DFT results

According to WC, Rh3IrAl4 (P4/mmm) has an average volume per atom of 13.3 Å³/atom. At the r²SCAN level, NbGe (P2$_{1}$3) shows a ρ$_{calc}$ of 8.115 g/cc, an avg. NN distance r$_{NN}$ of 2.602 Å, a unit-cell edge length a of 5.136 Å and an average distance from the Nb site to its 13 nearest neighbors of 2.939 Å. At the r²SCAN level, LiBa4CuC2O10 (I-42m) (+0.75% uniaxial strain along [100]) shows an E$_{strained}$ − E$_{unstrained}$ of 0.306 meV per atom and an axial stress under uniaxial loading (tensile positive) of 0.926 GPa. At the PBEsol level, Ba$_{2}$MgAu (P4/mmm) shows a theoretical energy gap of 0.00 eV.